HSE06 on r2SCAN geometries run on a-InGaZnO4 (low density, 5.24 g/cc), H atom (neighbours In at 1.87 Å (which has 4 O), In at 1.90 Å (4 O); nearest O at 2.68 and 2.70 Å) at an O vacancy holding one H (charge +1; as H on metal; the missing O was bonded to 2 In and 1 Ga; nearest metals In at 2.0 Å, Ga at 2.0 Å, In at 2.1 Å, Ga at 3.0 Å and In at 3.5 Å) (remark: such values missed their lab check, which had only other elements; a learned potential made the glass) finished: quadrupole coupling C_Q of ²H = 0.061 MHz, field-gradient asymmetry η = 0.29